Calculated properties

PBEsol on r2SCAN+rVV10 geometries gives a slab model of the orthorhombic Pca21 ZrO2 (011) surface (free-standing, 6 cation layers) ([001] polar axis, 1×2 in-plane supercell, 1 extra O²⁻ on the positive surface and 1 missing from the negative surface per 76 Å²) (remark: not checked against measurements) a surface energy per unit area (mean of both faces) of 1.45 J m⁻², a ΔE_tot w.r.t. the bulk P21/c phase of 622.0 meV per cation, a polymorph energy of the bulk from which the slab was cut, measured from the monoclinic (P21/c) bulk of 52.3 meV per cation and a vacuum level (VL) offset of the +P face with respect to the −P face of 0.28 eV.

PBEsol on r2SCAN+rVV10 geometries gives a slab model of the orthorhombic Pca21 HfO2 (100) surface (free-standing, 6 cation layers) (pristine surfaces, 2×1 in-plane supercell, bulk polarization along c) (remark: not checked against measurements) a surface energy per unit area (mean of both faces) of 1.63 J m⁻², a ΔE_tot w.r.t. the bulk P21/c phase of 489.2 meV per cation, a polymorph energy of the bulk from which the slab was cut, measured from the monoclinic (P21/c) bulk of 60.0 meV per cation and an absolute vacuum-level difference between the two surfaces of 0.00 eV.

one-shot HSE06 on r2SCAN+rVV10 orbitals and geometries predicts that a slab model of the orthorhombic Pbcn Hf0.5Zr0.5O2 (100) surface (free-standing, 6 cation layers) (indexed using lattice parameters 4.9, 5.7 and 5.2 Å, alternating planes of hafnium and zirconium, uptake of 2 H2O per 30 Å² cell on each face) (remark: the same calculation in r2SCAN+rVV10 missed its lab check) has a surface energy per unit area (mean of both faces, relative to the crystal and free H2O at 0 K) of 0.01 J m⁻² and a binding energy per adsorbed H2O relative to the pristine film (negative for favorable binding) of -1.738 eV.

r2SCAN+rVV10 gives a freestanding rutile-type TiO2 (P42/mnm) nanosheet with (101) faces and a thickness of 6 cation layers (2×1 slab, coverage of 7 H2O per 50 Å² on each face) (remark: this method missed its lab check) a surface energy per unit area (mean of both faces, relative to the crystal and free H2O at 0 K) of -0.98 J m⁻² and a binding energy per adsorbed H2O relative to the pristine film (negative for favorable binding) of -1.088 eV.